First-principles data

We ran r²SCAN ΔSCF on r²SCAN+rVV10 geometries on a Xe atom (bonded to Pd of the surface) of reacted XeF2 (split into Xe (on Pd) and 2 × F (on Pd)) on pristine Pd(111) (coverage 0.95 per nm²) (remark: not checked against measurements; other products may be lower) and found that its E_B(Xe 3d5/2) + Φ(adsorbate-free surface) − E_B(Xe 3d5/2 of Xe bonded to 2 F in gas-phase XeF2) is -4.72 eV, its Xe 3d5/2 binding-energy shift excluding final-state relaxation, with the pre-adsorption surface work function added (reference: Xe bonded to 2 F in gas-phase XeF2) is -2.30 eV and its final-state (FS) term of the Xe 3d5/2 CLS (ref. Xe bound to 2 F in XeF2 gas, adsorbate-free surface WF added) is -2.42 eV.